DFT results

Crystal & Space group & System & Method & Remark & Result \\
\hline
the second transition state in the aqueous cleavage of the Y-O bond of Y(OH)2(H2O)-OY(OH)2(H2O) (a cluster model of Y2O3) by H2O2 (keeping its O-O bond) & - & 3 further explicit waters, etchant at 1 mol/L, a path on which the metal first binds the new group; at this point: Y-O breaks & B3LYP-D4/C-PCM & - & yttrium–oxygen separation along the bond to the leaving group 3.137 angstrom; imaginary-mode frequency νi (magnitude) 64 cm⁻¹ \\
Si–O bond scission in Si(OSiH3)F2-OSiH3, a molecular model of SiO2, via acidic hydrolysis with H3O⁺ in water & - & 4 additional explicit H₂O, etchant at 1 mol L⁻¹, associative reaction path & ωB97M-V/C-PCM//B3LYP-D4 & this method missed its lab check; the change with temperature is unreliable; probably too high, as the hydronium must stay beside the bond & log10 of the per-bond transition state theory rate in s⁻¹ at 80 °C in 1 M etchant -0.5; log10 of the per-bond transition state theory rate in s⁻¹ at 160 °C in 1 M etchant 0.1 \\
W(110), with half a layer of O in threefold hollows (2×1), after adsorbing 10.6 Cl per nm² & - & removal of one surface atom as WO2Cl2(g), 1.13 nm² cell & r2SCAN+rVV10 & not checked against measurements; a rebuilt layer, which a real surface needn't reach; an upper bound & energy of removal at the most favourable site found, using surface ligands where any are needed 2.07 eV \\
layered hexagonal GaN co-doped with 8.33 cat% Zn and 8.33 cat% Ge, held flat & - & zero external stress, random alloy modelled by one Ga40Zn4Ge4N48 SQS & PBEsol & not checked against measurements & ΔE vs. wurtzite (B4) 431.2 meV per formula unit \\
zirconium nitride & #225 & substitutional O on the N site at the coherent (111) twin boundary with the mirror plane on the cation layer & RPBE on r2SCAN geometries & not checked against measurements; the reference site may not be converged & E_seg at the site nearest the fault plane, negative for binding -0.022 eV \\
clean rutile TiO2(110) & - & ordered monolayer of the thiol C6H5F9S (R-SH → RS* + H*, R = 1H,1H,2H,2H-perfluorohexyl, H* on a surface anion), 2.09 molecules/nm², 2 per cell & r2SCAN+rVV10 on rev-vdW-DF2 geometries & not checked against measurements; sensitive to the slab's thickness & average reaction energy per adsorbate (uncoated surface and gas as reference, negative = favourable) -1.57 eV \\
non-crystalline In-Zn oxide of metal composition In:Zn = 1:2 & - & Zn atom (bonded to 5 O; 3.51 Å from the defect) at interstitial H (charge -1; as H on metal; nearest metals Zn at 1.6 Å, In at 1.8 Å, Zn at 2.3 Å, Zn at 3.3 Å and In at 3.4 Å) & HSE06 on r2SCAN geometries & such values missed their lab check; a learned potential made the glass; usually not the lowest form at this charge & ⁶⁷Zn NMR quadrupolar coupling parameter C_Q -18.7 MHz \\
monoclinic gallium oxide & - & Ge_Ga-Mg_Ga, charge +1, spin 1/2, on the Ga site with 4 O at a mean 1.84 Å and the Ga site with 6 O at a mean 2.00 Å, about C1 symmetry, nucleus: O with 3 Ga at 1.91 to 2.04 Å, 2.34 Å from the atom with the most spin & HSE06 & - & ¹⁷O isotropic hyperfine coupling constant -71.2 MHz; anisotropic ¹⁷O hyperfine coupling constant b (A∥ = a + 2b) -62.4 MHz; ¹⁷O nuclear quadrupole coupling e²Qq/h -2.32 MHz; η_EFG 0.15; site spin magnetisation (Voronoi-cell integration) 0.380 electrons; PAW-sphere s spin population of the atom 0.011 electrons \\
amorphous InGaZnO4 & - & Zn atom (neighbours O at 1.92, 2.00, 2.01 and 2.02 Å; nearest metal Zn at 2.92 Å; 3.98 Å from the defect) at an O vacancy with one H 2.9 Å away (charge 0; as H on metal; the missing O was bonded to 3 In and 1 Ga; the metals nearest to the vacant site are In at 1.8 Å, In at 2.2 Å, Ga at 2.2 Å, In at 3.4 Å and In at 3.6 Å) & r2SCAN & a learned potential made the glass; it may ionize in a larger cell; this form is never the stable one in HSE06 & integrated s spin density within the atom's PAW sphere 0.004 electrons; α minus β p-electron population in the atom's PAW sphere 0.002 electrons; d-projected spin population within the atomic PAW sphere 0.001 electrons \\
amorphous mixed oxide of indium, gallium and zinc in the atomic proportions 2:1:2 & - & O atom (bonded to 1 In, 1 Ga and 2 Zn at 1.80 to 2.23 Å), defect-free quenched configuration #6 & r2SCAN with semicore states & such values missed their lab check; a learned potential made the glass & ¹⁷O quadrupolar coupling constant C_Q -2.67 MHz \\
Si-Si bond cleavage in SiF3-SiH2OH (a cluster model of silicon) by F⁻ in aqueous solution & - & 3 additional explicit H₂O, etchant at 1 mol L⁻¹, associative reaction path & ωB97M-V/SMD//B3LYP-D4 & this method missed its lab check & ΔGRC relative to isolated reactants (T = 25 °C) 3.5 kJ mol⁻¹; Gibbs energy of activation Δ‡G for TS1 measured from the isolated reactants (formation of the Si-F bond, 25 °C) 6.1 kJ mol⁻¹; ΔG(INT1, adduct) at 25 °C relative to separated reactants -32.1 kJ mol⁻¹; Gibbs energy of the second transition state relative to the separated reactants (Si-O forms, Si-Si breaks and H transfer, 25 °C) 47.7 kJ/mol; Gibbs free energy change at 25 °C from the separated reactants to the second intermediate, with the bond broken and a new group bonded to the central atom 19.2 kJ mol⁻¹; Gibbs free energy of TS3 (4 H transfers) relative to the separated reactants at 25 °C 32.5 kJ mol⁻¹ \\
reaction NiCp(NO)* → Ni(Cp)* + NO* on Al-terminated NiAl(100) & - & - & r2SCAN+rVV10//rev-vdW-DF2 & the same calculation in rev-vdW-DF2 missed its lab check; it probably has a faster way to split; no saddle, as the path falls straight to the products & apparent barrier along the proposed path, referenced to the gas-phase reactant -4.03 eV \\
amorphous In-Zn oxide (In:Zn = 1:3) & - & In atom (bonded to 4 O; to 5 O without the defect; 1.93 Å from the defect) at an O vacancy (charge 0; the missing O was bonded to 2 In and 1 Zn; nearest metals Zn at 1.2 Å, In at 1.9 Å, In at 2.1 Å, Zn at 3.2 Å and Zn at 3.4 Å) & r2SCAN & such values missed their lab check, which had only other elements; a learned potential made the glass & C_Q (e²qQ/h) of ¹¹⁵In -304 MHz; quadrupolar asymmetry 0.77 \\
amorphous mixed oxide of indium, gallium and zinc in the atomic proportions 1:3:6 & - & O atom (bonded to 2 Ga and 2 Zn; 3.06 Å from the defect) at an O vacancy with one H 3.6 Å away (charge -1; as H on metal; the missing O was bonded to 4 Zn; the metals nearest to the vacant site are Zn at 1.6 Å, In at 1.6 Å, Zn at 1.9 Å, Zn at 3.3 Å and Zn at 3.5 Å) & HSE06 on r2SCAN geometries & such values missed their lab check; a learned potential made the glass; metals trap two of the electrons, and in HSE06 such forms are almost never as stable as charge +1; the sign means little, as η is near 1 & ¹⁷O quadrupolar coupling constant C_Q -3.42 MHz \\
one additional B atom incorporated in an amorphous W2N matrix & - & in one cell, at the most stable site, with nearby atoms W 2.14, W 2.19, W 2.20, W 2.29, W 2.29, W 2.37, W 2.49 Å away & r2SCAN & a most stable site has a host atom moved to another place, and a lower one may have been missed; a learned potential made the glass & Bader charge QB of boron -1.18 e; est. partial vol. of B 6.4 Å^3; maximum atomic displacement in the host (occurring for N) 3.07 angstrom \\
SiO2(101) (α-cristobalite, 4.9 single silanols/nm²) & - & reaction O-H* + Ti(OEt)4 → O-Ti(OEt)3* + EtOH (first ligand exchange), 1.63 nm² surface cell & HSE06-D3(BJ)//r2SCAN+rVV10 with a ωB97M-V cluster correction & not checked against measurements & pre-reaction adsorption energy (negative = energetically favorable) -1.50 eV; final-state energy with the by-product desorbed, referenced to the isolated reactants -1.09 eV; reaction energy ΔEr before product desorption, referenced to the separated reactants -1.80 eV; desorption energy E_des of the gaseous product 0.72 eV \\
ordered In0.5Ga0.5As & - & primary knock-on arsenic atom, CuAu-type ordered zinc blende, 2 Ga + 2 In nearest neighbours, 144-atom supercell, 0 K, PKA ≈3° from [1-1-1] and 66° from the nearest bond, impact parameter 2.3 Å to the As atom 3.7 Å ahead along the path, single trajectory at E_PKA = 10.9 eV & PBEsol on r2SCAN geometries & not checked against measurements & stored defect energy after relaxation 5.16 eV \\
bare Ir(111) surface & - & ordered monolayer of the phosphonic acid C8H19O3P (R-PO(OH)2 → RPO3* + H2, R = octyl) & r2SCAN+rVV10 on rev-vdW-DF2 geometries & this kind of calculation missed its lab check & SAM packing density with the lowest energy per adsorbate (3.93 vs 4.49 vs 5.24) 4.49 molecules/nm² \\
third transition state in the aqueous cleavage of the Si-O bond of Si(OH)3-OB(OH)2 (a cluster model of borosilicate glass) by H3PO4 with H3O⁺ & - & 3 further explicit waters, etchant at 1 mol/L, its parts already together, associative path; at this point: Si-O breaks & B3LYP-D4/C-PCM & - & silicon–oxygen separation along the bond to the leaving group 2.360 angstrom; imaginary-mode frequency νi (magnitude) 93 cm⁻¹ \\
non-crystalline In-Ga oxide of metal composition In:Ga = 1:1 & - & In atom (bonded to 6 O; 3.92 Å from the defect) at two interstitial H from a split H2 (charge 0; as one H on metal and a hydroxyl; the metals nearest to either H are In at 1.8 Å, Ga at 2.3 Å, In at 2.7 Å, In at 2.7 Å and In at 2.8 Å) & HSE06 on r2SCAN geometries & such values missed their lab check, which had only other elements; a learned potential made the glass & C_Q (e²qQ/h) of ¹¹⁵In -488 MHz \\
Al3Sc & Pm-3m & randomly placed Ge atoms on Al sites, 2.9 per 100 lattice sites, or 4% of the Al sites, atoms at rest, averaged over directions & r2SCAN + Kubo-Greenwood on PBEsol geometries & over 15% unsure, as the sampled cells differ; the extrapolation to zero broadening is over 20% unsure & residual resistivity ρ0 4.8 μΩ cm; ρ_res/c (c = defect concentration) 1.7 μΩ cm per % of sites \\
amorphous mixed oxide of indium, gallium and zinc in the atomic proportions 1:3:2 & - & Ga atom (bonded to 5 O; 3.73 Å from the defect) at an O vacancy (charge 0; the missing O was bonded to 1 In and 2 Ga; nearest metals Ga at 1.6 Å, Ga at 1.8 Å, In at 2.5 Å, Ga at 3.0 Å and Zn at 3.2 Å) & r2SCAN & such values missed their lab check; a learned potential made the glass & ⁷¹Ga QCC (C_Q) 6.1 MHz; quadrupolar asymmetry 0.11 \\
GaAl3P4 & P-43m & I on P's site, an ordered alloy & HSE06 & - & nearest-neighbour I–Al distance, charge state +2 2.75 angstrom; off-centre displacement of the I atom at charge +2 0.02 angstrom; nearest-neighbour I–Al distance, charge state 0 2.72 angstrom; off-centre displacement of the I atom at charge 0 0.10 angstrom \\
solution-phase reaction HF + AlCl2(SbH2)(H2O) → AlFCl2(H2O) + SbH3 (solvent: water) & - & in pure water, 1 M undissociated molecules, continuum solvation only & ωB97M-V/C-PCM//B3LYP-D4 & checked against only a few measurements & free-energy change ΔG from reactants to products at 25 °C -132.8 kJ mol⁻¹ \\